Simulation summary

compound & symmetry & theory & remark & log moment slope with log volume & hydrostatic bulk modulus [GPa] \\
\hline
CaCr$_6$S$_8$ & #148 & r2SCAN & - & 0.52 & 53.9 \\
BaLaBiFeO$_6$ & #8 & r2SCAN+U & - & 0.11 & 139 \\
ZrTa$_2$Mn$_3$ & #123 & r2SCAN & - & 12.4 & 209 \\
MgFe$_2$RuC & #123 & r2SCAN & - & 1.01 & 166 \\
Cr$_2$RhIr & #65 & r2SCAN & - & 1.30 & 206 \\
V6CuAl5 & Immm & r2SCAN & - & 1.77 & 123 \\
Nb$_2$O(PO$_4$)$_2$ & #64 & r2SCAN & - & 0.50 & 164 \\
TbFeSi & #129 & r2SCAN & 4f moments left out & 0.91 & 92.9 \\
EuCu2 & Imma & r2SCAN & - & 0.00 & 59.8 \\
CoInSn & #70 & r2SCAN & - & 8.58 & 72.9 \\
ScMn6Ga6 & Imm2 & r2SCAN & - & 1.08 & 83.1 \\
VZn$_5$ & #65 & r2SCAN & - & 2.06 & 99.9 \\
Mn$_2$Ru$_4$GaGe & #166 & r2SCAN & - & 1.03 & 231 \\
VMoS4 & P-6m2 & r2SCAN+rVV10 & - & 0.68 & 37.8 \\
Sr$_6$Fe(CN$_2$)$_2$N$_3$ & #18 & r2SCAN & - & 0.10 & 61.1 \\
Sc$_3$Zr$_5$ & #25 & r2SCAN & - & 0.02 & 78.1 \\
TaFeIrAl & #216 & r2SCAN & - & 2.09 & 224 \\
Hf2CoAl3 & P63/mmc & r2SCAN & - & 0.91 & 137 \\
Sr12MgZn6 & Im-3 & r2SCAN & - & -0.62 & 17.9 \\
CaCo$_2$SbN & #63 & r2SCAN & - & 3.22 & 90.2 \\
BaSrCuGa & #160 & r2SCAN+rVV10 & - & -6.98 & 16.4 \\
Ta$_5$V & #65 & r2SCAN & - & 2.89 & 189 \\
NbVFe$_4$ & #216 & r2SCAN & - & 1.85 & 141 \\
LaCo$_2$BC & #63 & r2SCAN & - & 6.33 & 138 \\